* CsUNbO6 (P21/c): r2SCAN density 5.43 g/cm³, signed distance to the hull of all other phases (positive above) -21 meV atom⁻¹, cohesive energy E_c 6.32 eV/atom
* Dy2BC (C2/m): r2SCAN density 7.65 g/cm³, signed distance to the hull of all other phases (positive above) 5 meV atom⁻¹, electronic density of states at the Fermi level N(E_F) 0.39 per eV per atom
* WTeS (P-3m1): r²SCAN+D4 density 8.72 g/cm³, signed distance to the hull of all other phases (positive above) 100 meV atom⁻¹
* Hf2Ti3C4 (C2/m): r2SCAN density 8.26 g/cm³, signed distance to the hull of all other phases (positive above) 51 meV atom⁻¹, cohesive energy E_c 7.30 eV/atom, electronic density of states at the Fermi level N(E_F) 0.25 per eV per atom
* MgCoO2 (P2_1/m): r²SCAN+U density 5.04 g/cm³, signed distance to the hull of all other phases (positive above) 4 meV atom⁻¹
* Heusler Pd2MnAl (Fm-3m): r2SCAN density 8.41 g/cm³, signed distance to the hull of all other phases (positive above) 17 meV atom⁻¹, cohesive energy E_c 4.47 eV/atom, electronic density of states at the Fermi level N(E_F) 0.41 per eV per atom
* Na3Ag2In9 (Immm): r2SCAN density 6.30 g/cm³, signed distance to the hull of all other phases (positive above) 11 meV atom⁻¹, cohesive energy E_c 2.35 eV/atom, electronic density of states at the Fermi level N(E_F) 0.33 per eV per atom
* MgPd2Si (Cmcm): r²SCAN+rVV10 density 7.29 g/cm³, signed distance to the hull of all other phases (positive above) -3 meV atom⁻¹, cohesive energy E_c 4.56 eV/atom, electronic density of states at the Fermi level N(E_F) 0.27 per eV per atom
* CaV4O10 (P-1): r²SCAN+U density 3.34 g/cm³, signed distance to the hull of all other phases (positive above) 6 meV atom⁻¹
* Pd2Si (P-62m): r2SCAN density 9.44 g/cm³, signed distance to the hull of all other phases (positive above) -102 meV atom⁻¹, cohesive energy E_c 4.97 eV/atom, electronic density of states at the Fermi level N(E_F) 0.19 per eV per atom [experiment: density = 9.46 g/cm³ (hexagonal, large cell)]
* Y5AgTe4 (I4/m): r2SCAN density 6.10 g/cm³, signed distance to the hull of all other phases (positive above) 17 meV atom⁻¹, cohesive energy E_c 4.55 eV/atom, electronic density of states at the Fermi level N(E_F) 0.33 per eV per atom
* Ac2Hg5 (Ibam): r2SCAN density 12.02 g/cm³, signed distance to the hull of all other phases (positive above) 14 meV atom⁻¹, cohesive energy E_c 1.85 eV/atom, electronic density of states at the Fermi level N(E_F) 0.54 per eV per atom